DFT results

Task: estimate the PBE result for orthorhombic ordered TiSi0.5Ge0.5 (space group Pmmm, No. 47) ((001) in-plane biaxial strain of +0.75%).
Answer: density of states within about 0.2 eV of the Fermi level 0.570 states/eV per atom and mean in-plane stress, positive in tension 1.565 GPa

Task: estimate the AM05+SOC result for rhombohedral Bi1 P1 Pb1 Sn1 (space group R3m, No. 160).
Answer: density of states within about 0.2 eV of the Fermi level 0.466 states/eV per atom and mean Fermi velocity 6.032 10⁵ m/s

Task: estimate the PBEsol result for CsCl-type LiAu (space group Pm-3m).
Answer: density of states within about 0.2 eV of the Fermi level 0.250 states/eV per atom

Q: What does PBEsol give for orthorhombic C1 Ge1 Si1 Sn1 (space group Pmn21, No. 31)?
A: The density of states within about 0.2 eV of the Fermi level is 0.277 states/eV per atom.

Q: What does PBE+D3(BJ) give for hexagonal I2 Mo1 P2 W1 (space group P-6m2, No. 187) (1 GPa)?
A: The density of states within about 0.2 eV of the Fermi level is 0.648 states/eV per atom.

Q: What does AM05 give for rhombohedral Mo1 N2 Zr1 (space group R-3m, No. 166)?
A: The density of states within about 0.2 eV of the Fermi level is 0.548 states/eV per atom and the mean Fermi velocity is 4.811 10⁵ m/s.

Task: estimate the PBE result for MnFe2Co (space group P3m1).
Answer: density of states within about 0.2 eV of the Fermi level 1.326 states/eV per atom and mean Fermi velocity 2.785 10⁵ m/s

Task: estimate the PBEsol result for monoclinic Hf1 Mo1 N4 Nb2 (space group P2/m, No. 10) ((001) in-plane biaxial strain of +2%).
Answer: density of states within about 0.2 eV of the Fermi level 0.313 states/eV per atom, energy relative to the unstrained cell 16.18 meV/atom and mean in-plane stress, positive in tension 11.81 GPa

Task: estimate the PBEsol result for cubic Al1 Nb1 Os2 (space group Fm-3m, No. 225).
Answer: density of states within about 0.2 eV of the Fermi level 0.101 states/eV per atom

Q: What does PBE+SOC give for trigonal Mo1 N2 Ti1 (space group P-3m1, No. 164) (10 GPa)?
A: The density of states within about 0.2 eV of the Fermi level is 0.252 states/eV per atom.

Task: estimate the rSCAN result for cubic Ag1 Ru2 Ta1 (space group Fm-3m, No. 225).
Answer: density of states within about 0.2 eV of the Fermi level 1.363 states/eV per atom and mean Fermi velocity 2.861 10⁵ m/s

Q: What does LDA give for trigonal Al1 As1 Ga3 N3 (space group P3m1, No. 156)?
A: The density of states within about 0.2 eV of the Fermi level is 0.165 states/eV per atom.

Task: estimate the PBE result for RuNiGeSi (space group P4mm).
Answer: density of states within about 0.2 eV of the Fermi level 0.343 states/eV per atom, Drude plasma energy (mean over directions) 4.837 eV, Drude plasma energy (in the basal plane) 5.167 eV, Drude plasma energy (along c) 4.096 eV, resistivity times mean free path, ρλ (mean over directions) 12.74 10⁻¹⁶ Ω m² and resistivity times mean free path, ρλ (in the basal plane) 11.35 10⁻¹⁶ Ω m²

Task: estimate the PBE result for SrSn2Sb2 (space group P-3m1).
Answer: density of states within about 0.2 eV of the Fermi level 0.519 states/eV per atom

Task: estimate the LDA result for monoclinic Ge1 Pd2 Pt2 Si3 (space group Pm, No. 6) ((001) in-plane biaxial strain of -3%).
Answer: density of states within about 0.2 eV of the Fermi level 0.285 states/eV per atom and mean in-plane stress, positive in tension -7.813 GPa

Q: What does AM05 give for cubic Ni1 Si1 V1 (space group F-43m, No. 216)?
A: The density of states within about 0.2 eV of the Fermi level is 1.370 states/eV per atom, the mean Fermi velocity is 1.300 10⁵ m/s, the spin polarisation near the Fermi level is 82.48 % and the largest spin moment on one atom is 0.835 μB.

Task: estimate the PBE result for tetragonal Ba2 Nb1 O6 Zr1 (space group P4/mmm, No. 123) (shear strain of +2.25% between the [110] and [001] directions).
Answer: density of states within about 0.2 eV of the Fermi level 0.235 states/eV per atom, energy relative to the unstrained cell 1.831 meV/atom and shear stress 1.779 GPa

Q: What does PBE give for hexagonal C1 Cr2 N1 (space group P-6m2, No. 187) ((10-10) in-plane biaxial strain of +2.4%)?
A: The density of states within about 0.2 eV of the Fermi level is 0.485 states/eV per atom.

Task: estimate the rev-vdW-DF2 result for trigonal Pt1 Se2 Te2 V1 (space group P3m1, No. 156) (in the TaPtSe2Te2 lattice).
Answer: density of states within about 0.2 eV of the Fermi level 0.550 states/eV per atom, spin polarisation near the Fermi level 63.07 % and largest spin moment on one atom 1.396 μB

Task: estimate the GFN1-xTB (tight binding) result for rhombohedral ordered Ge0.5Si1.5C3 (space group R3m, No. 160) (1.5 GPa).
Answer: density of states within about 0.2 eV of the Fermi level 0.163 states/eV per atom

Task: estimate the PBEsol result for rhombohedral Co1 Cu2 Ni2 (space group R3m, No. 160) ((0001) in-plane biaxial strain of -1.5%).
Answer: density of states within about 0.2 eV of the Fermi level 0.928 states/eV per atom, spin polarisation near the Fermi level -51.52 %, largest spin moment on one atom 1.556 μB, energy relative to the unstrained cell 6.801 meV/atom and mean in-plane stress, positive in tension -7.000 GPa

Q: What does AM05 give for hcp Li (space group P63/mmc) (-2% uniaxial strain along [11-20])?
A: The density of states within about 0.2 eV of the Fermi level is 0.489 states/eV per atom and the mean Fermi velocity is 7.651 10⁵ m/s.

Q: What does PBE+SOC give for L12 LaPd3 (space group Pm-3m)?
A: The density of states within about 0.2 eV of the Fermi level is 0.237 states/eV per atom and the mean Fermi velocity is 7.520 10⁵ m/s.

Task: estimate the PBE result for Ta (space group Im-3m).
Answer: density of states within about 0.2 eV of the Fermi level 1.275 states/eV per atom and mean Fermi velocity 6.278 10⁵ m/s